Calculated properties

Mg2GeSe4 (I-42m), (101) surface, 15.7 Å film
functional: WC
remark: doubtful: it includes the strain energy of another functional's geometry
surface energy: 0.30 J/m2

CoPd2 (Immm), (001) surface, 12.1 Å film
functional: GGA-PBEsol
surface energy: 2.07 J/m2

LaCoO3 (Pnma), (001) surface, 10.8 Å film
functional: r²SCAN
surface energy: 1.37 J/m2

Cu₂SiS₃ (110) (Cmc2₁), 10.9-Å-thick slab
functional: r2SCAN+D4
surface energy: 0.60 J/m2

TiFeSi (010) (Pnma), 5.8-Å-thick slab
functional: r²SCAN
remark: doubtful: it includes the strain energy of another functional's geometry
surface energy: 2.88 J/m2

Ti2Mo (I4/mmm), (001) surface, 9.4 Å film
functional: r²SCAN
surface energy: 1.51 J/m2

CdHg₂STe₂ (010) (Cmc2₁), 7.7-Å-thick slab
functional: r²SCAN
surface energy: 0.19 J/m2

K2NaTiOF5 (I4mm), (100) surface, 8.8 Å film
functional: r²SCAN
surface energy: 0.46 J/m2

InGa₃N₂As₂ (112̄0) (R3m), 5.4-Å-thick slab
functional: PET-MAD-S 1.6 (machine-learned potential)
surface energy: 0.33 J/m2

CsBi2F7 (Cmmm), (100) surface, 7.3 Å film
functional: HSE
surface energy: 0.22 J/m2

MnAu2Ga (Fm-3m), (110) surface, 4.5 Å film
functional: PET-OMat-S (machine-learned potential)
surface energy: 0.73 J/m2

FrKCl₂ (112̄0) (R3̄m), 11.7-Å-thick slab
functional: PBEsol+SOC
surface energy: 0.21 J/m2

Pb2STe (C2/m), (001) surface, 14.3 Å film
functional: HSE
surface energy: 0.23 J/m2

CaAuInGa (100) (C2/m), 10.4-Å-thick slab
functional: HSE
remark: doubtful: it includes the strain energy of another functional's geometry
surface energy: 0.76 J/m2

In₂HfO₅ (001) (Cmcm), 5.4-Å-thick slab
functional: HISS+SOC
remark: doubtful: it includes the strain energy of another functional's geometry
surface energy: 1.29 J/m2

La6CN2 (P-1), (001) surface, 8.3 Å film
functional: MACE-MPA-0 (machine-learned potential)
remark: doubtful
surface energy: 0.56 J/m2

Ir₃B₂ (010) (Fdd2), 9.0-Å-thick slab
functional: GGA-PBEsol
surface energy: 3.01 J/m2

Pd₅Zn₂Si (100) (Pbam), 5.4-Å-thick slab
functional: r2SCAN+D3(BJ)
remark: doubtful: it includes the strain energy of another functional's geometry
surface energy: 1.91 J/m2

BaCaBiBr (R-3m), (10-11) surface, 13.5 Å film
functional: PET-MAD-S 1.6 (machine-learned potential)
surface energy: 0.52 J/m2

FePt₂Ni₂ (112̄0) (R3m), 9.3-Å-thick slab
functional: optB88-vdW
remark: doubtful: it includes the strain energy of another functional's geometry
surface energy: 2.39 J/m2

Ti3Co2 (P4/mmm), (110) surface, 4.2 Å film
functional: MEAM (force field)
surface energy: 2.43 J/m2

RuCoCu2Al6 (P3m1), (11-20) surface, 4.1 Å film
functional: GGA-PBEsol
surface energy: 1.73 J/m2

CSi₇ (100) (C2/m), 3.7-Å-thick slab
functional: GGA-PBEsol
surface energy: 0.61 J/m2

WMoAl2N4 (P3m1), (11-20) surface, 4.5 Å film
functional: r²SCAN
surface energy: 1.80 J/m2